Relaxed structures from a DFT study of Ir(MeCp)(chd) adsorbed on Ir(211) precovered with 5.5 H per nm²

They can include metastable forms and reference structures, such as a clean host or a free molecule. Learned potentials proposed many of the starting structures, and made any amorphous part.

A slab (C12H25Ir121), relaxed in rev-vdW-DF2 with the first 60 atoms held:
158
Lattice="13.643 0 0 -2.7286 13.3674 0 0 0 27.5" pbc="T T F"
Ir 6.822 0 6
Ir -0.273 1.337 6
Ir 6.276 2.674 6
Ir -0.819 4.01 6
Ir 5.73 5.347 6
Ir -1.364 6.684 6
Ir 5.184 8.02 6
Ir -1.91 9.357 6
Ir 4.639 10.694 6
Ir -2.456 12.031 6
Ir 2.183 0.446 6.788
Ir 8.732 1.782 6.788
Ir 1.637 3.119 6.788
Ir 8.186 4.456 6.788
Ir 1.091 5.792 6.788
Ir 7.64 7.129 6.788
Ir 0.546 8.466 6.788
Ir 7.094 9.803 6.788
Ir 0 11.139 6.788
Ir 6.549 12.476 6.788
Ir 11.187 0.891 7.575
Ir 4.093 2.228 7.575
Ir 10.642 3.565 7.575
Ir 3.547 4.901 7.575
Ir 10.096 6.238 7.575
Ir 3.002 7.575 7.575
Ir 9.55 8.912 7.575
Ir 2.456 10.248 7.575
Ir 9.004 11.585 7.575
Ir 1.91 12.922 7.575
Ir 0 0 8.363
Ir 6.549 1.337 8.363
Ir -0.546 2.674 8.363
Ir 6.003 4.01 8.363
Ir -1.091 5.347 8.363
Ir 5.457 6.684 8.363
Ir -1.637 8.02 8.363
Ir 4.912 9.357 8.363
Ir -2.183 10.694 8.363
Ir 4.366 12.031 8.363
Ir 9.004 0.446 9.151
Ir 1.91 1.782 9.151
Ir 8.459 3.119 9.151
Ir 1.364 4.456 9.151
Ir 7.913 5.792 9.151
Ir 0.819 7.129 9.151
Ir 7.367 8.466 9.151
Ir 0.273 9.803 9.151
Ir 6.822 11.139 9.151
Ir -0.273 12.476 9.151
Ir 4.366 0.891 9.938
Ir 10.914 2.228 9.938
Ir 3.82 3.565 9.938
Ir 10.369 4.901 9.938
Ir 3.274 6.238 9.938
Ir 9.823 7.575 9.938
Ir 2.729 8.912 9.938
Ir 9.277 10.248 9.938
Ir 2.183 11.585 9.938
Ir 8.732 12.922 9.938
Ir 13.343 1.338 10.722
Ir 6.25 2.66 10.728
Ir 12.807 4.008 10.707
Ir 5.702 5.335 10.715
Ir 12.251 6.68 10.707
Ir 5.155 8.009 10.71
Ir 11.705 9.356 10.708
Ir 4.611 10.691 10.705
Ir 11.158 12.031 10.723
Ir 4.067 13.361 10.713
Ir 2.153 0.444 11.476
Ir 8.711 1.769 11.479
Ir 1.614 3.114 11.468
Ir 8.158 4.432 11.479
Ir 1.062 5.786 11.465
Ir 7.607 7.121 11.456
Ir 0.512 8.463 11.461
Ir 7.056 9.799 11.464
Ir -0.029 11.143 11.467
Ir 6.52 12.468 11.463
Ir 11.187 0.903 12.306
Ir 4.086 2.228 12.284
Ir 10.649 3.549 12.293
Ir 3.552 4.895 12.286
Ir 10.107 6.243 12.261
Ir 3.004 7.581 12.265
Ir 9.561 8.922 12.263
Ir 2.461 10.247 12.271
Ir 9.011 11.604 12.294
Ir 1.917 12.938 12.291
Ir 6.542 1.318 13.137
Ir -0.536 2.686 13.119
Ir -1.082 5.346 13.101
Ir 5.461 6.67 13.105
Ir -1.633 8.031 13.106
Ir 4.937 9.352 13.133
Ir -2.18 10.7 13.113
Ir 4.356 12.021 13.079
Ir 0.024 0.021 13.161
Ir 6.015 4.021 13.151
Ir 8.97 0.402 13.795
Ir 1.898 1.802 13.775
Ir 8.412 3.142 13.804
Ir 1.339 4.46 13.782
Ir 7.881 5.817 13.784
Ir 0.771 7.127 13.774
Ir 7.346 8.446 13.774
Ir 0.23 9.795 13.778
Ir 6.805 11.106 13.761
Ir -0.272 12.473 13.786
Ir 10.288 4.947 14.521
Ir 3.155 6.243 14.532
Ir 9.741 7.571 14.541
Ir 9.185 10.198 14.547
Ir 2.087 11.544 14.545
Ir 3.813 3.54 14.618
Ir 2.627 8.891 14.572
Ir 8.604 12.895 14.628
Ir 4.309 0.899 14.665
Ir 10.775 2.268 14.658
H 13.124 0.004 14.803
H 4.397 9.247 14.794
H 11.362 3.769 15.383
Ir 6.467 2.524 15.466
H 4.027 5.131 15.52
H 10.567 6.359 15.589
H 9.966 9.002 15.623
H 9.336 11.594 15.643
H 2.387 12.937 15.579
H 3.195 7.587 15.705
H 2.639 10.308 15.709
C 8.639 0.191 15.866
H 5.185 12.756 16.052
C 7.33 13.284 16.333
C 8.251 1.558 16.397
H 2.349 1.123 16.467
C 3.413 1.386 16.574
C 9.598 2.259 16.559
C 3.587 2.874 16.629
C 10.619 1.242 16.651
H 2.756 3.462 17.049
H 9.06 4.318 16.988
H 7.489 12.46 17.04
C 4.926 3.29 17.06
H 11.528 1.361 17.245
H 5.097 4.357 17.231
H 7.913 1.401 17.439
C 9.643 3.491 17.424
H 6.098 0.203 17.481
C 5.886 2.364 17.551
H 10.669 3.843 17.595
H 1.097 12.958 17.721
C 4.003 0.674 17.788
C 5.491 0.963 18.001
H 6.697 2.825 18.126
H 9.195 3.248 18.406
H 3.438 1.039 18.668
H 5.736 0.861 19.073

A slab (C12H25Ir121), relaxed in rev-vdW-DF2 with the first 60 atoms held:
158
Lattice="13.643 0 0 -2.7286 13.3674 0 0 0 27.5" pbc="T T F"
Ir 6.822 0 6
Ir -0.273 1.337 6
Ir 6.276 2.674 6
Ir -0.819 4.01 6
Ir 5.73 5.347 6
Ir -1.364 6.684 6
Ir 5.184 8.02 6
Ir -1.91 9.357 6
Ir 4.639 10.694 6
Ir -2.456 12.031 6
Ir 2.183 0.446 6.788
Ir 8.732 1.782 6.788
Ir 1.637 3.119 6.788
Ir 8.186 4.456 6.788
Ir 1.091 5.792 6.788
Ir 7.64 7.129 6.788
Ir 0.546 8.466 6.788
Ir 7.094 9.803 6.788
Ir 0 11.139 6.788
Ir 6.549 12.476 6.788
Ir 11.187 0.891 7.575
Ir 4.093 2.228 7.575
Ir 10.642 3.565 7.575
Ir 3.547 4.901 7.575
Ir 10.096 6.238 7.575
Ir 3.002 7.575 7.575
Ir 9.55 8.912 7.575
Ir 2.456 10.248 7.575
Ir 9.004 11.585 7.575
Ir 1.91 12.922 7.575
Ir 0 0 8.363
Ir 6.549 1.337 8.363
Ir -0.546 2.674 8.363
Ir 6.003 4.01 8.363
Ir -1.091 5.347 8.363
Ir 5.457 6.684 8.363
Ir -1.637 8.02 8.363
Ir 4.912 9.357 8.363
Ir -2.183 10.694 8.363
Ir 4.366 12.031 8.363
Ir 9.004 0.446 9.151
Ir 1.91 1.782 9.151
Ir 8.459 3.119 9.151
Ir 1.364 4.456 9.151
Ir 7.913 5.792 9.151
Ir 0.819 7.129 9.151
Ir 7.367 8.466 9.151
Ir 0.273 9.803 9.151
Ir 6.822 11.139 9.151
Ir -0.273 12.476 9.151
Ir 4.366 0.891 9.938
Ir 10.914 2.228 9.938
Ir 3.82 3.565 9.938
Ir 10.369 4.901 9.938
Ir 3.274 6.238 9.938
Ir 9.823 7.575 9.938
Ir 2.729 8.912 9.938
Ir 9.277 10.248 9.938
Ir 2.183 11.585 9.938
Ir 8.732 12.922 9.938
Ir 13.342 1.34 10.724
Ir 6.247 2.662 10.718
Ir 12.809 4.01 10.707
Ir 5.698 5.338 10.71
Ir 12.248 6.68 10.707
Ir 5.152 8.01 10.716
Ir 11.703 9.357 10.707
Ir 4.612 10.687 10.701
Ir 11.157 12.03 10.719
Ir 4.068 13.359 10.71
Ir 2.15 0.446 11.473
Ir 8.713 1.765 11.468
Ir 1.603 3.116 11.479
Ir 8.16 4.436 11.47
Ir 1.062 5.786 11.462
Ir 7.599 7.122 11.467
Ir 0.504 8.461 11.47
Ir 7.066 9.8 11.455
Ir -0.033 11.145 11.461
Ir 6.521 12.467 11.463
Ir 11.181 0.893 12.299
Ir 4.085 2.222 12.284
Ir 10.654 3.556 12.282
Ir 3.555 4.878 12.312
Ir 10.102 6.246 12.271
Ir 3.001 7.58 12.272
Ir 9.557 8.926 12.268
Ir 2.463 10.25 12.264
Ir 9.009 11.607 12.295
Ir 1.914 12.934 12.29
Ir 6.543 1.306 13.107
Ir 6.017 4.015 13.127
Ir -1.087 5.348 13.11
Ir 5.484 6.671 13.147
Ir -1.61 8.041 13.125
Ir 4.912 9.357 13.11
Ir -2.178 10.708 13.114
Ir 4.361 12.015 13.081
Ir 0.022 0.013 13.158
Ir -0.535 2.69 13.164
Ir 8.957 0.414 13.798
Ir 1.909 1.792 13.768
Ir 8.418 3.136 13.78
Ir 1.351 4.485 13.791
Ir 7.9 5.813 13.784
Ir 0.796 7.125 13.782
Ir 7.334 8.471 13.774
Ir 0.25 9.815 13.779
Ir 6.781 11.1 13.762
Ir -0.266 12.475 13.785
Ir 10.267 4.918 14.508
Ir 3.174 6.247 14.543
Ir 2.627 8.913 14.547
Ir 10.751 2.275 14.628
Ir 3.816 3.548 14.623
Ir 9.739 7.58 14.573
Ir 9.16 10.219 14.554
Ir 2.113 11.547 14.551
Ir 8.574 12.895 14.64
Ir 4.305 0.893 14.677
H 12.524 2.651 14.833
H 4.94 6.443 14.831
H 11.501 7.961 14.789
H 10.364 13.348 14.798
Ir 6.403 2.614 15.34
H 2.856 10.329 15.642
H 2.371 12.942 15.61
H 10.382 6.315 15.65
H 3.231 7.652 15.672
H 9.744 8.984 15.711
H 9.265 11.595 15.683
C 8.567 0.31 15.881
H 5.101 12.889 16.073
C 9.987 0.021 16.334
H 2.299 0.874 16.439
C 8.191 1.703 16.364
C 3.29 1.342 16.546
C 9.555 2.374 16.525
C 10.559 1.343 16.643
C 3.185 2.834 16.563
H 2.219 3.304 16.783
C 4.384 3.533 16.903
H 9.04 4.45 16.891
H 7.412 12.562 17.038
H 4.343 4.603 17.124
H 11.464 1.458 17.242
C 5.585 2.778 17.286
C 9.639 3.638 17.336
H 7.778 1.633 17.39
H 10.674 3.987 17.456
H 6.134 0.727 17.773
C 3.973 0.837 17.812
H 6.332 3.42 17.781
H 1.307 13.106 17.805
C 5.358 1.458 18.046
H 9.223 3.445 18.345
H 3.306 1.11 18.654
H 5.493 1.651 19.125

A slab (C12H25Ir121), relaxed in rev-vdW-DF2 with the first 60 atoms held:
158
Lattice="13.643 0 0 -2.7286 13.3674 0 0 0 27.5" pbc="T T F"
Ir 6.822 0 6
Ir -0.273 1.337 6
Ir 6.276 2.674 6
Ir -0.819 4.01 6
Ir 5.73 5.347 6
Ir -1.364 6.684 6
Ir 5.184 8.02 6
Ir -1.91 9.357 6
Ir 4.639 10.694 6
Ir -2.456 12.031 6
Ir 2.183 0.446 6.788
Ir 8.732 1.782 6.788
Ir 1.637 3.119 6.788
Ir 8.186 4.456 6.788
Ir 1.091 5.792 6.788
Ir 7.64 7.129 6.788
Ir 0.546 8.466 6.788
Ir 7.094 9.803 6.788
Ir 0 11.139 6.788
Ir 6.549 12.476 6.788
Ir 11.187 0.891 7.575
Ir 4.093 2.228 7.575
Ir 10.642 3.565 7.575
Ir 3.547 4.901 7.575
Ir 10.096 6.238 7.575
Ir 3.002 7.575 7.575
Ir 9.55 8.912 7.575
Ir 2.456 10.248 7.575
Ir 9.004 11.585 7.575
Ir 1.91 12.922 7.575
Ir 0 0 8.363
Ir 6.549 1.337 8.363
Ir -0.546 2.674 8.363
Ir 6.003 4.01 8.363
Ir -1.091 5.347 8.363
Ir 5.457 6.684 8.363
Ir -1.637 8.02 8.363
Ir 4.912 9.357 8.363
Ir -2.183 10.694 8.363
Ir 4.366 12.031 8.363
Ir 9.004 0.446 9.151
Ir 1.91 1.782 9.151
Ir 8.459 3.119 9.151
Ir 1.364 4.456 9.151
Ir 7.913 5.792 9.151
Ir 0.819 7.129 9.151
Ir 7.367 8.466 9.151
Ir 0.273 9.803 9.151
Ir 6.822 11.139 9.151
Ir -0.273 12.476 9.151
Ir 4.366 0.891 9.938
Ir 10.914 2.228 9.938
Ir 3.82 3.565 9.938
Ir 10.369 4.901 9.938
Ir 3.274 6.238 9.938
Ir 9.823 7.575 9.938
Ir 2.729 8.912 9.938
Ir 9.277 10.248 9.938
Ir 2.183 11.585 9.938
Ir 8.732 12.922 9.938
Ir 13.345 1.333 10.723
Ir 6.247 2.663 10.719
Ir 12.81 4.005 10.711
Ir 5.697 5.338 10.712
Ir 12.246 6.679 10.712
Ir 5.15 8.01 10.715
Ir 11.702 9.358 10.709
Ir 4.612 10.687 10.701
Ir 11.159 12.031 10.716
Ir 4.07 13.361 10.709
Ir 2.161 0.446 11.461
Ir 8.713 1.771 11.469
Ir 1.604 3.114 11.48
Ir 8.161 4.438 11.474
Ir 1.053 5.783 11.473
Ir 7.599 7.122 11.47
Ir 0.501 8.461 11.47
Ir 7.066 9.8 11.452
Ir -0.031 11.144 11.462
Ir 6.52 12.469 11.46
Ir 11.19 0.892 12.3
Ir 4.085 2.22 12.285
Ir 10.651 3.554 12.282
Ir 3.555 4.877 12.313
Ir 10.1 6.247 12.273
Ir 2.999 7.58 12.272
Ir 9.555 8.929 12.268
Ir 2.46 10.252 12.262
Ir 9.012 11.612 12.292
Ir 1.914 12.934 12.289
Ir 0.006 0.006 13.127
Ir 6.54 1.302 13.105
Ir 6.018 4.011 13.13
Ir -1.062 5.346 13.136
Ir 5.474 6.674 13.139
Ir -1.614 8.044 13.128
Ir 4.916 9.362 13.113
Ir -2.178 10.711 13.117
Ir 4.361 12.017 13.079
Ir -0.53 2.668 13.165
Ir 8.959 0.418 13.792
Ir 1.898 1.77 13.767
Ir 8.421 3.144 13.789
Ir 1.37 4.474 13.794
Ir 7.889 5.818 13.786
Ir 0.808 7.137 13.786
Ir 7.331 8.475 13.773
Ir 0.248 9.815 13.779
Ir 6.782 11.104 13.757
Ir -0.282 12.482 13.781
Ir 10.262 4.918 14.522
Ir 3.179 6.248 14.545
Ir 2.633 8.919 14.547
Ir 2.107 11.548 14.549
Ir 10.756 2.261 14.623
Ir 3.819 3.541 14.623
Ir 9.72 7.594 14.572
Ir 9.167 10.24 14.55
Ir 8.577 12.89 14.611
Ir 4.301 0.89 14.677
H 12.535 2.607 14.832
H 12.013 5.176 14.82
H 4.942 6.445 14.83
H 11.483 7.923 14.797
Ir 6.415 2.601 15.343
H 2.857 10.339 15.641
H 9.402 11.639 15.629
H 2.364 12.939 15.612
H 10.222 6.316 15.69
H 3.24 7.655 15.669
H 9.742 8.99 15.707
C 8.59 0.288 15.875
H 5.127 12.865 16.07
C 7.289 13.364 16.317
H 2.306 0.877 16.447
C 8.213 1.677 16.367
C 9.576 2.349 16.528
C 3.299 1.341 16.552
C 10.587 1.322 16.628
C 3.2 2.834 16.567
H 2.238 3.308 16.791
C 4.404 3.526 16.903
H 9.052 4.417 16.923
H 7.444 12.54 17.027
H 4.371 4.598 17.118
H 11.492 1.439 17.228
C 5.601 2.768 17.289
H 7.793 1.607 17.39
C 9.66 3.604 17.353
H 10.693 3.958 17.468
H 6.143 0.715 17.77
C 3.983 0.833 17.816
H 6.351 3.408 17.783
H 1.313 13.102 17.808
C 5.372 1.448 18.047
H 9.255 3.396 18.363
H 3.32 1.108 18.66
H 5.511 1.638 19.126

A slab (C12H25Ir121), relaxed in rev-vdW-DF2 with the first 60 atoms held:
158
Lattice="13.643 0 0 -2.7286 13.3674 0 0 0 27.5" pbc="T T F"
Ir 6.822 0 6
Ir -0.273 1.337 6
Ir 6.276 2.674 6
Ir -0.819 4.01 6
Ir 5.73 5.347 6
Ir -1.364 6.684 6
Ir 5.184 8.02 6
Ir -1.91 9.357 6
Ir 4.639 10.694 6
Ir -2.456 12.031 6
Ir 2.183 0.446 6.788
Ir 8.732 1.782 6.788
Ir 1.637 3.119 6.788
Ir 8.186 4.456 6.788
Ir 1.091 5.792 6.788
Ir 7.64 7.129 6.788
Ir 0.546 8.466 6.788
Ir 7.094 9.803 6.788
Ir 0 11.139 6.788
Ir 6.549 12.476 6.788
Ir 11.187 0.891 7.575
Ir 4.093 2.228 7.575
Ir 10.642 3.565 7.575
Ir 3.547 4.901 7.575
Ir 10.096 6.238 7.575
Ir 3.002 7.575 7.575
Ir 9.55 8.912 7.575
Ir 2.456 10.248 7.575
Ir 9.004 11.585 7.575
Ir 1.91 12.922 7.575
Ir 0 0 8.363
Ir 6.549 1.337 8.363
Ir -0.546 2.674 8.363
Ir 6.003 4.01 8.363
Ir -1.091 5.347 8.363
Ir 5.457 6.684 8.363
Ir -1.637 8.02 8.363
Ir 4.912 9.357 8.363
Ir -2.183 10.694 8.363
Ir 4.366 12.031 8.363
Ir 9.004 0.446 9.151
Ir 1.91 1.782 9.151
Ir 8.459 3.119 9.151
Ir 1.364 4.456 9.151
Ir 7.913 5.792 9.151
Ir 0.819 7.129 9.151
Ir 7.367 8.466 9.151
Ir 0.273 9.803 9.151
Ir 6.822 11.139 9.151
Ir -0.273 12.476 9.151
Ir 4.366 0.891 9.938
Ir 10.914 2.228 9.938
Ir 3.82 3.565 9.938
Ir 10.369 4.901 9.938
Ir 3.274 6.238 9.938
Ir 9.823 7.575 9.938
Ir 2.729 8.912 9.938
Ir 9.277 10.248 9.938
Ir 2.183 11.585 9.938
Ir 8.732 12.922 9.938
Ir 13.342 1.341 10.725
Ir 6.246 2.665 10.722
Ir 12.811 4.011 10.708
Ir 5.698 5.342 10.719
Ir 12.25 6.679 10.708
Ir 5.155 8.01 10.711
Ir 11.703 9.358 10.706
Ir 4.612 10.686 10.703
Ir 11.157 12.031 10.718
Ir 4.066 13.361 10.711
Ir 2.15 0.446 11.473
Ir 8.713 1.766 11.468
Ir 1.603 3.121 11.491
Ir 8.162 4.438 11.47
Ir 1.065 5.785 11.463
Ir 7.614 7.125 11.454
Ir 0.505 8.459 11.47
Ir 7.065 9.799 11.455
Ir -0.032 11.144 11.463
Ir 6.52 12.467 11.462
Ir 11.181 0.892 12.298
Ir 4.083 2.224 12.285
Ir 10.653 3.557 12.284
Ir 3.554 4.88 12.324
Ir 10.101 6.247 12.271
Ir 3.003 7.58 12.261
Ir 9.558 8.926 12.269
Ir 2.464 10.247 12.268
Ir 9.011 11.605 12.296
Ir 1.914 12.934 12.286
Ir 6.545 1.306 13.11
Ir 6.013 4.027 13.133
Ir 12.548 5.351 13.106
Ir 5.457 6.673 13.129
Ir -1.61 8.041 13.131
Ir 4.914 9.351 13.107
Ir -2.181 10.707 13.11
Ir 4.361 12.017 13.082
Ir 0.02 0.01 13.156
Ir -0.534 2.694 13.16
Ir 8.958 0.413 13.797
Ir 1.911 1.777 13.771
Ir 8.417 3.136 13.779
Ir 1.336 4.464 13.828
Ir 7.874 5.821 13.78
Ir 0.786 7.151 13.766
Ir 7.319 8.458 13.77
Ir 0.256 9.815 13.781
Ir 6.78 11.099 13.759
Ir -0.267 12.475 13.787
Ir 10.251 4.92 14.507
Ir 2.648 8.909 14.547
Ir 2.116 11.548 14.549
Ir 10.751 2.276 14.626
Ir 3.842 3.531 14.618
Ir 3.184 6.261 14.55
Ir 9.728 7.578 14.57
Ir 9.151 10.214 14.553
Ir 8.575 12.892 14.639
Ir 4.31 0.885 14.679
H 12.524 2.653 14.829
H 11.493 7.965 14.789
H 10.365 13.346 14.796
Ir 6.415 2.611 15.345
H 1.907 5.329 15.354
H 3.378 7.672 15.644
H 2.874 10.334 15.632
H 2.382 12.939 15.609
H 10.366 6.314 15.653
H 9.726 8.979 15.714
H 9.268 11.59 15.679
C 8.576 0.304 15.881
H 5.109 12.883 16.074
C 9.995 0.014 16.334
H 2.313 0.886 16.45
C 8.201 1.696 16.366
C 9.567 2.368 16.523
C 3.312 1.336 16.554
C 10.57 1.335 16.64
C 3.232 2.83 16.569
H 2.275 3.313 16.795
C 4.442 3.508 16.916
H 9.053 4.443 16.895
H 7.42 12.555 17.04
H 4.423 4.582 17.117
H 11.477 1.449 17.237
C 5.626 2.74 17.308
C 9.653 3.63 17.337
H 7.798 1.623 17.396
H 10.689 3.979 17.452
H 6.147 0.669 17.726
C 3.992 0.817 17.817
H 6.379 3.368 17.81
H 1.301 13.085 17.81
C 5.392 1.406 18.038
H 9.242 3.436 18.347
H 3.338 1.107 18.663
H 5.554 1.565 19.118
